Within r2SCAN+rVV10, a C atom (in C12H34N4Zr; bonded to 3 H and N; C-N 1.46 Å; one of 3 alike) of reacted Zr(NEtMe)4 (turned into C12H34N4Zr (with H2 from the slab, on O)) on α-cristobalite SiO2 (101) with silanol number α_OH = 4.9 nm⁻² (single silanols) (coverage 0.61 per nm²) (remark: other products may be lower) is found to have a C–H bond length of 1.10 Å and a height along the surface normal, measured from the adsorbate-free slab's topmost heavy atom of 1.8 Å.